{"formula": "tetragonal RuPtAg", "sg": "P4/nmm, #129", "xc": "r²SCAN", "CIELAB lightness L*": 90, "a* (CIELAB colour)": -3, "yellowness (b*)": 6, "metric chroma C*_ab": 6}
{"formula": "hexagonal DyAgSi", "sg": "P-62m, #189", "xc": "r²SCAN", "imaginary part of the interband dielectric function at 0.5 eV": 23, "imaginary part of the interband dielectric function at 0.75 eV": 15, "imaginary part of the interband dielectric function at 1 eV": 19, "imaginary part of the interband dielectric function at 1.25 eV": 24, "imaginary part of the interband dielectric function at 1.5 eV": 21, "imaginary part of the interband dielectric function at 2 eV": 17}
{"formula": "Nb3Si2", "sg": "P4/mbm", "xc": "r²SCAN", "small-sphere absorption in water over the 400–700 nm range [μm²/μm³]": 13, "small-sphere absorption in water over the 700–1350 nm range [μm²/μm³]": 4.7}
{"formula": "Ca2NiP", "sg": "Amm2", "xc": "r²SCAN", "⟨V_Bader⟩(Ca) [Å^3]": 15.3, "⟨V_Bader⟩(Ni) [Å^3]": 26.0, "⟨V_Bader⟩(P) [Å^3]": 30.2}
{"formula": "Zr3TiS8", "sg": "R-3m", "xc": "r²SCAN+rVV10", "m_h (∥ ab) [m_0]": 1.7, "m_h* (∥ c) [m_0]": 0.41}
{"formula": "monoclinic V4CTe5", "sg": "C2/m, #12", "xc": "r²SCAN+rVV10", "Fermi-level density of states g(E_F) in the presence of SOC [per eV per atom]": 0.42}
{"formula": "orthorhombic Sc3Pd4P4", "sg": "Immm, #71", "xc": "r²SCAN", "resistivity–mean free path product along the worst axis [×10⁻¹⁶ Ω m²]": 88.3}
{"formula": "triclinic C20H28Br2N8", "sg": "P-1, #2", "xc": "r²SCAN+rVV10", "electron effective mass along an axis tilted 22 degrees from [110] [m_0]": 1.7, "electron effective mass along an axis tilted 9 degrees from [1−10] [m_0]": 3.2}
{"formula": "Sr5Ti5O13", "sg": "P-1", "xc": "HSE", "calculated energy band gap [eV]": 0.73}
{"formula": "rhombohedral Tl3ZrSb3S8", "sg": "R-3m, #166", "xc": "r²SCAN+rVV10", "single-crystal elastic constant C11 [GPa]": 95.1, "single-crystal elastic constant C12 [GPa]": 24.9, "single-crystal elastic constant C13 [GPa]": 26.2, "single-crystal elastic constant C33 [GPa]": 62.0, "single-crystal elastic constant C44 [GPa]": 24.8, "single-crystal elastic constant C14 [GPa]": -11.4}
{"formula": "Pt6GaSn", "sg": "I-42m", "xc": "r²SCAN", "Fermi-level density of states g(E_F) in the presence of SOC [per eV per atom]": 0.43}
{"formula": "trigonal CaMgPt2Ga2", "sg": "P-3m1, #164", "xc": "r²SCAN", "density of states at the Fermi energy [per eV per atom]": 0.41}
{"formula": "hexagonal HfN", "sg": "P63/mmc, #194", "xc": "r²SCAN", "size of the N NMR quadrupolar coupling C_Q [MHz]": 0.859, "maximum nitrogen nuclear quadrupole resonance (NQR) frequency [MHz]": 0.644}
{"formula": "orthorhombic NiOCl", "sg": "Pmmn, #59", "xc": "r²SCAN+U+rVV10", "magnetic moment per atom [μB/atom]": 0.33}
{"formula": "K2ZnHfO4", "sg": "I-4", "xc": "r²SCAN", "cell volume per atom [Å3/atom]": 17.0}
{"formula": "Ca4Pd", "sg": "I41/amd", "xc": "r²SCAN", "CIELAB lightness L*": 86, "a* (CIELAB colour)": 1, "yellowness (b*)": 11, "metric chroma C*_ab": 11}